DFT results

fcc Rh Σ3 [1-10] ATGB with (11 11 -1)/(115) planes by r2SCAN (remark: this method missed its lab check; may include another fault beside the boundary) → GB energy 0.951 J/m^2, Vxs/A 0.17 angstrom
the Σ57 (445)[1-10] symmetric tilt grain boundary in bcc W by r2SCAN (remark: this method missed its lab check) → GB energy 2.698 J/m^2, boundary excess volume Vxs per unit area 0.31 angstrom
Σ57 (445)[1-10] symmetric tilt grain boundary in bcc Mo by r2SCAN (remark: this method missed its lab check) → GB energy 2.103 J/m^2, Vxs/A 0.23 angstrom
the asymmetric 38.8° grain boundary (-8 -11 10)/(16 -5 -2) (Σ95) in CsCl-type NiAl by PBEsol (remark: not checked against measurements) → GB energy 1.17 J/m^2
MgO (B1) Σ3(11-1)/(-1-15)[1-10] ATGB by r2SCAN (remark: not checked against measurements) → GB energy 2.567 J/m^2, boundary excess volume Vxs per unit area 0.88 angstrom
fcc Ir [111]-tilt asymmetric GB (0 1 -1)/(1 5 -6) (8.9°) by PBEsol (remark: not checked against measurements) → GB energy 1.53 J/m^2
Cu (fcc) Sigma 21 (541)/[-111] symmetric tilt grain boundary by RPBE (remark: the same calculation in r2SCAN missed its lab check) → GB energy 0.703 J/m^2
Σ99 (7 7 10)[1-10] symmetric tilt grain boundary in bcc Ta by RPBE (remark: the same calculation in r2SCAN missed its lab check; may depend on the cell's size) → GB energy 1.202 J/m^2
the Σ5 (110)/(7-10)[001] asymmetric tilt grain boundary in fcc Al by r2SCAN (remark: this method missed its lab check) → GB energy 0.696 J/m^2, Vxs/A 0.48 angstrom
Σ7 (321)[-111] symmetric tilt grain boundary in fluorite NiSi2 by PBEsol (remark: not checked against measurements) → GB energy 0.964 J/m^2
hcp Ru (22-41)[1-100] symmetric tilt boundary by r2SCAN (remark: this method missed its lab check) → GB energy 1.896 J/m^2, Vxs/A 0.25 angstrom
Σ17 (334)[1-10] symmetric tilt grain boundary in CsCl-type RuAl by RPBE (remark: not checked against measurements) → GB energy 1.461 J/m^2
fcc Au Σ99 STGB (tilt axis [1-10], boundary plane (771)) by RPBE (remark: the same calculation in r2SCAN missed its lab check; a lower structure may exist; may depend on the cell's size) → GB energy 0.224 J/m^2
(101) twin in C54-type TiSi2, with a the shortest axis and c the longest by PBEsol (remark: not checked against measurements) → GB energy 0.294 J/m^2
Σ35 (513)[11-2] symmetric tilt grain boundary in rock-salt TiN by PBEsol (remark: not checked against measurements) → GB energy 2.640 J/m^2